{"formula": "a free-standing (101) film of 8 cation layers cut from polar orthorhombic (Pca21) HfO2", "case": "polar axis c, with 5 H2O taken up on each face per 36 Å² cell", "xc": "PBEsol on r2SCAN+rVV10 geometries", "remark": "not checked against measurements; some molecules are loosely bound and turn easily; sensitive to the arrangement of H", "vacuum-level shift on going from the negatively to the positively polarised face [eV]": -3.86}
{"formula": "free-standing (101) slab of polar orthorhombic (Pca21) Hf0.5Zr0.5O2 with 8 cation layers", "case": "polar along c, Hf and Zr alternating plane by plane, strained biaxially to +1.5%, 1 OH⁻ at the positive end and 1 H⁺ at the negative end of the polarization, per 38 Å² cell", "xc": "PBEsol on r2SCAN+rVV10 geometries", "remark": "not checked against measurements; sensitive to the arrangement of H", "vacuum-level shift on going from the negatively to the positively polarised face [eV]": 1.34}